Calculated properties

When a C atom (in C6H15O3Si; bonded to 2 H, O and C; one of 3 alike) of the adsorbed product of the step O-H* + Si(OEt)4 → O-Si(OEt)3* + EtOH on a-SiO2 functionalized with OH at 4.1 groups/nm² (adsorbate coverage of 0.69 per nm²) is calculated with HSE06 ΔSCF on r2SCAN+rVV10 geometries (remark: not checked against measurements; one small patch, and a learned potential made the glass; the surface is metastable, as it has a lower form; the product may have lower forms), the core-level C 1s binding-energy shift (relative to C bonded to 2 H, O and C in gaseous Si(OEt)4) is 0.04 eV.
We ran r2SCAN ΔSCF on r2SCAN+rVV10 geometries on a C atom (bonded to H, N and C, and to Ru of the surface; one of 2 alike) of intact adsorbed imidazole on bare Ru(0001) (coverage 0.99 per nm²) (remark: not checked against measurements) and found that its core-level C 1s binding-energy shift (relative to C bonded to H, C and N in gaseous imidazole, 1.37 and 1.37 Å from its heavy neighbours, after adding the adsorbate-free surface's work function) is -0.88 eV, its initial-state part of the C 1s shift (relative to C bonded to H, C and N in gaseous imidazole, 1.37 and 1.37 Å from its heavy neighbours, after adding the adsorbate-free surface's work function) is 2.42 eV and its final-state (screening) part of the C 1s shift (relative to C bonded to H, C and N in gaseous imidazole, 1.37 and 1.37 Å from its heavy neighbours, after adding the adsorbate-free surface's work function) is -3.30 eV.